Within HSE06 ΔSCF on r²SCAN+rVV10 geometries, a surface Hf atom (bonded to 6 O, and to Cl of the adsorbate; 1.3 Å below the adsorbate-free surface's top heavy atom; one of 3 alike) beside the adsorbed product of the step SiCl4 → SiCl3* + Cl* on bare monoclinic HfO2(-111) (coverage 0.76 per nm²) (remark: its lab check passed, but had no case like this; the product may have lower forms; less sure for a transition metal in a compound) is found to have a Hf 4f7/2 CLS relative to the substrate component of 0.09 eV.